Computed values

Compound; Method; Remark; Result
GaAs₀.₁₈₇₅P₀.₈₁₂₅–ZnS₀.₃₇₅Se₀.₆₂₅ heterointerface, coherently strained to (110)-oriented ZnS₀.₉₃₇₅Te₀.₀₆₂₅; HSE06 + SOC; -; "VBM of GaAs₀.₁₈₇₅P₀.₈₁₂₅ relative to ZnS₀.₃₇₅Se₀.₆₂₅ 0.660 eV; calculated bandgap of GaAs₀.₁₈₇₅P₀.₈₁₂₅ 1.958 eV; calculated bandgap of ZnS₀.₃₇₅Se₀.₆₂₅ 2.637 eV"
P63/mmc Ti2AlN(0001) on P3121 BaZnO2(0001); r²SCAN+rVV10; this method failed a lab check: work of separation; work of separation W_sep 3.38 J/m²
P42/nmc HfO2(101) on P63/mmc Co(0001); r²SCAN+rVV10; this method missed its lab check; "bulk-crystal DC dielectric constant of the film material in the thickness direction 66.3; bulk ε_∞,zz of the film material (z along the film normal) 4.78"
In₀.₄₃₇₅Ga₀.₅₆₂₅P–In₀.₅₆₂₅Ga₀.₄₃₇₅As₀.₁₂₅P₀.₈₇₅ heterointerface, coherently strained to (001)-oriented GaAs; HSE06 + SOC; -; "CBM of In₀.₅₆₂₅Ga₀.₄₃₇₅As₀.₁₂₅P₀.₈₇₅ relative to In₀.₄₃₇₅Ga₀.₅₆₂₅P -0.143 eV; VBM of In₀.₄₃₇₅Ga₀.₅₆₂₅P relative to In₀.₅₆₂₅Ga₀.₄₃₇₅As₀.₁₂₅P₀.₈₇₅ -0.137 eV; calculated bandgap of In₀.₄₃₇₅Ga₀.₅₆₂₅P 1.955 eV; calculated bandgap of In₀.₅₆₂₅Ga₀.₄₃₇₅As₀.₁₂₅P₀.₈₇₅ 1.674 eV"
I-42d MgSiAs2(110) on I4/mmm La2O2Te(102); r²SCAN+rVV10 with HSE06 band edges; -; "VBM of MgSiAs₂ relative to La₂O₂Te -0.01 eV; CBM of MgSiAs₂ relative to La₂O₂Te -0.87 eV"
Au(111) on MgB2(10−11) (aluminium diboride structure); r²SCAN+rVV10; -; interfacial separation 2.06 Å
W(110) on GaN(11−20) (wurtzite structure); r²SCAN+rVV10; this method failed its lab check; "work of separation W_sep 3.07 J/m²; work of adhesion (capped at twice the metal surface energy) 3.07 J/m²; contact angle 102 degrees"
SiO₂(101̄0) (P3₂21)/Ir(111) (Fm3̄m); r²SCAN+rVV10; this method missed its lab check; cross-plane DC dielectric constant of the film 4.60
NbRh₃(100) (Pm3̄m) on top of Cu₂ZnSnSe₄(100) (I4̄); r²SCAN+rVV10 with HSE06 band edges; this method failed a lab check: a barrier's change between two metals on one substrate; "n-type Schottky barrier height 0.22 eV; p-type Schottky barrier height 0.54 eV"
P21 HfZrO4(001) [ferroelectric hafnia (100)] on P21/m Zn3Mo2O9(10-2); r²SCAN+rVV10; -; "work of separation W_sep 1.34 J/m²; shortest nearest-neighbour distance across the interface 1.91 Å; dipole potential step across the interface -0.20 eV"
interface between Nb(110) and YTaO₄(010) (M′-fergusonite structure); r²SCAN+rVV10 with HSE06 band edges; -; n-type Schottky barrier height 1.09 eV
β-Al0.25Ga1.75O3/β-Al0.75Ga1.25O3 on β-Al0.25Ga1.75O3(−201); a dielectric-dependent hybrid + SOC; this method failed a lab check: barrier for holes; VBM of β-Al₀.₂₅Ga₁.₇₅O₃ relative to β-Al₀.₇₅Ga₁.₂₅O₃ 0.104 eV
Hf₂S(0001) (P6₃/mmc) on top of Te(101̄0) (P3₁21); r²SCAN+rVV10 with HSE06 band edges; this method failed a lab check: a barrier's change between two metals on one substrate; "n-type Schottky barrier height 0.51 eV; p-type Schottky barrier height -0.10 eV"
monolayer ZrS3 on Cu(100); r²SCAN+rVV10 with HSE06 band edges; "the sheet didn't stay whole; this method failed a lab check: a barrier's change between two contacts, against spectra"; "n-type Schottky barrier height 0.333 eV; p-type Schottky barrier height 1.69 eV"
ZrH₂(112) (I4/mmm)/RuSi(100) (P2₁3); r²SCAN+rVV10; this method failed a lab check: work of separation; work of separation W_sep 3.03 J/m²
amorphous BaO/GaN interface; r²SCAN with hybrid band edges; a learned potential made the glass; valence-band offset ΔE_v (barrier for holes) -0.112 eV